Calculations on FeO$_4$P-II with r²SCAN+U yield a r.m.s. amplitude of vibration of iron parallel to the a axis at 298 K of 0.081 Å, a root-mean-square displacement of iron atoms along b at 298 K of 0.065 Å, an rms thermal displacement of Fe atoms parallel to c at 298 K of 0.068 Å, a r.m.s. amplitude of vibration of phosphorus parallel to the a axis at 298 K of 0.056 Å, a root-mean-square displacement of phosphorus atoms along b at 298 K of 0.057 Å and an rms thermal displacement of P atoms parallel to c at 298 K of 0.066 Å. Calculations on Br$_4$KTl (Pnna, #52) with r²SCAN+rVV10 (remark: without LO-TO splitting) yield a maximum zone-center phonon frequency (no LO-TO splitting) of 206 cm-1. With DFT-r2SCAN, we obtain for F$_3$KPd (Pm$\bar{3}$m, #221) a minimum palladium–fluorine bond distance d$_{min}$ of 2.13 Å and a minimum potassium–fluorine bond distance d$_{min}$ of 3.02 Å. Calculations on Ba$_3$S$_2$Se (Immm, #71) (at 300 K) with r²SCAN+rVV10 yield a frequency at which the normalised accumulated lattice thermal conductivity reaches 50% of 41 cm-1 and a frequency at which the normalised accumulated lattice thermal conductivity reaches 90% of 85 cm-1. With DFT-r2SCAN, we obtain for Al$_2$K$_2$O$_7$Sb$_2$ (P$\bar{3}$m1, #164) a first moment of the normalized potassium partial phonon density of states of 117 cm-1, a first moment of the normalized aluminum partial phonon density of states of 484 cm-1, a first moment of the normalized antimony partial phonon density of states of 168 cm-1 and a first moment of the normalized oxygen partial phonon density of states of 442 cm-1. Calculations on CaCr$_2$O$_4$ (Pnma, #62) with r²SCAN+U yield a √⟨u²⟩ per Cartesian component for Ca at 0 K of 0.043 Å, a √⟨u²⟩ per Cartesian component for Cr at 0 K of 0.035 Å and a √⟨u²⟩ per Cartesian component for O at 0 K of 0.050 Å. With DFT-r2SCAN, we obtain for Fe2Al3Si3 (P21/c) (at 300 K) a frequency at 50% cumulative lattice thermal conductivity for 100 nm grains of 61 cm-1 and a frequency at 90% cumulative lattice thermal conductivity for 100 nm grains of 223 cm-1. Calculations on SrZnHf2N4 (Cmcm) with r²SCAN + SOC (remark: The undoped crystal's own electrons and holes change the coefficient by 10 μV/K or more up to 10¹⁸ per cm³ at 900 K, and the second set's often at heavier doping and lower temperature too. Those values hang on the gap, and on giving electrons and holes the same relaxation time. r2SCAN usually makes a gap too narrow. HSE06 gives these bands a gap of 1.57 eV) yield an intrinsic electrical conductivity in the a direction divided by the relaxation time at 600 K of 0.00065 ×10¹⁸ per Ω m s, an intrinsic electrical conductivity in the a direction divided by the relaxation time at 900 K of 0.034 ×10¹⁸ per Ω m s, an undoped electrical conductivity over relaxation time along the b axis at 600 K of 0.00021 ×10¹⁸ per Ω m s, an undoped electrical conductivity over relaxation time along the b axis at 900 K of 0.011 ×10¹⁸ per Ω m s, an undoped electrical conductivity over relaxation time along the c axis at 600 K of 0.00022 ×10¹⁸ per Ω m s and an undoped electrical conductivity over relaxation time along the c axis at 900 K of 0.011 ×10¹⁸ per Ω m s.